fifth transition state in the aqueous cleavage of the Si-N bond of Si(OH)2-NH in the ring Si(OH)2NH(SiH2NH) (a cluster model of silicon nitride) by water (helped by H3PO4), 3 further explicit waters, etchant at 1 mol/L, associative path; at this point: Si-N breaks and Si-O breaks; B3LYP-D4/C-PCM; abs(ν$_{imag}$): 54 cm-1
transition state of the gas-phase abstraction Cu(P(CH3)3)(acac) + NH2 → Cu(P(CH2)(CH3)2)(acac) + NH3, doublet path; acac: acetylacetonate; ωB97X-D3(BJ); imaginary-mode wavenumber (magnitude): 1139 cm-1; copper–nitrogen interatomic distance for the additional bond joining the reactants: 1.99 Å; order of the additional copper-nitrogen bond between the two reacting species from Mayer analysis: 0.64; sum of Hirshfeld charges on the atoms of the first reactant: 0.11 e; fragment spin population of reactant 1: 0.88
WOF$_2$I$_2$ + HI → WOFI$_3$ + HF TS (protolysis, gas phase), singlet path; ωB97X-D3(BJ); imaginary-mode wavenumber (magnitude): 686 cm-1; sum of Hirshfeld charges on the atoms of the first reactant: -0.14 e
the transition state of the gas-phase ligand exchange Ir(acac)(CO)2 + GeH4 → IrH(CO)2 + GeH3OC(CH3)(CHC(CH3)(O)), singlet path; acac: acetylacetonate; ωB97X-D3(BJ); imaginary-mode wavenumber (magnitude): 68 cm-1; iridium–germanium interatomic distance for the additional bond joining the reactants: 2.95 Å; order of the additional iridium-germanium bond between the two reacting species from Mayer analysis: 0.19; sum of Hirshfeld charges on the atoms of the first reactant: -0.03 e
transition state of the gas-phase oxidative addition Ru(C2H5)Cp(CO) + HF → RuH(C2H5)CpF(CO), singlet path; ωB97X-D3(BJ); imaginary-mode wavenumber (magnitude): 1039 cm-1; sum of Hirshfeld charges on the atoms of the first reactant: 0.22 e
the transition state of the gas-phase addition WO2Cl2 + GeH4 → W(GeH3O)(OH)Cl2, singlet path; ωB97X-D3(BJ); imaginary-mode wavenumber (magnitude): 643 cm-1; tungsten–germanium interatomic distance for the additional bond joining the reactants: 3.48 Å; order of the additional tungsten-germanium bond between the two reacting species from Mayer analysis: 0.28; sum of Hirshfeld charges on the atoms of the first reactant: -0.11 e
In$_2$O$_3$ model cluster In(OH)$_2$(H$_2$O)-OIn(OH)$_2$(H$_2$O) at the first transition state of its indium–oxygen bond cleavage by HBr in aqueous medium, 3 further explicit waters, etchant at 1 mol/L, its parts already together, a path on which the metal first binds the new group; at this point: In-Br forms; B3LYP-D4/C-PCM; abs(ν$_{imag}$): 52 cm-1
transition state of the gas-phase insertion MoH2(EtCp)2 + SiF2 → MoH(SiHF2)(EtCp)2, singlet path; ωB97X-D3(BJ); imaginary-mode wavenumber (magnitude): 479 cm-1; hydrogen–silicon interatomic distance for the additional bond joining the reactants: 1.82 Å; order of the additional hydrogen-silicon bond between the two reacting species from Mayer analysis: 0.34; sum of Hirshfeld charges on the atoms of the first reactant: 0.09 e
the transition state of the gas-phase ligand exchange ReF6 + SiH2I2 → ReF5I + SiH2FI, doublet path; ωB97X-D3(BJ); imaginary-mode wavenumber (magnitude): 130 cm-1; sum of Hirshfeld charges on the atoms of the first reactant: -0.18 e; fragment spin population of reactant 1: 1.03
the transition state of the gas-phase oxidative addition RhH(PF3)3 + H2O → RhH2(OH)(PF3)3, singlet path; ωB97X-D3(BJ); imaginary-mode wavenumber (magnitude): 1182 cm-1; sum of Hirshfeld charges on the atoms of the first reactant: 0.18 e
Ti(OH)$_2$F$_2$ + H$_2$O → Ti(OH)$_3$F + HF TS (protolysis, gas phase), singlet path; ωB97X-D3(BJ); imaginary-mode wavenumber (magnitude): 474 cm-1; sum of Hirshfeld charges on the atoms of the first reactant: -0.06 e
transition state of the gas-phase abstraction W((CH3)3CN)2(N(CH3)2)2 + CH3 → W((CH3)3CN)2(CH3NCH2)(N(CH3)2) + CH4, doublet path; ωB97X-D3(BJ); imaginary-mode wavenumber (magnitude): 1513 cm-1; sum of Hirshfeld charges on the atoms of the first reactant: 0.05 e; fragment spin population of reactant 1: 0.45